First-principles data

- Ag12Cu4SbBr15 (space group Fmm2), (011) surface: DFT-r2SCAN (remark: perhaps lowered by a distortion) surface energy σ 0.06 J/m2
- B5 Ga18 Gd1 N24 (space group P1): DFT-r2SCAN G 108 GPa, elastic modulus 274 GPa
- inverse perovskite Nd3SnN: DFT-r2SCAN (remark: 4f moments left out) net magnetization 0.00 μ_B/atom
- Fe4 Ga1 S8 (space group F-43m): r²SCAN+rVV10 maximum on-site magnetic moment 1.73 μ_B, spontaneous magnetization 0.38 T, absolute DOS spin polarization at EF 100 %, energy advantage of parallel spin alignment over the best alternative arrangement 7 meV per magnetic atom
- RbPt2In3 (space group P4/nmm): r²SCAN+rVV10 computed electronic band gap 0.00 eV
- TiV2AlB4 (space group P63/mmc): DFT-PBEsol bulk modulus B 212 GPa
- Ca6 Li2 Mg3 S12 Zr1 (space group C2), (20-5) face: r²SCAN+rVV10 surface energy σ 0.70 J/m2
- Ac2 Ir1 N3 (space group Immm): r²SCAN+rVV10 V/N 16.8 Å³/atom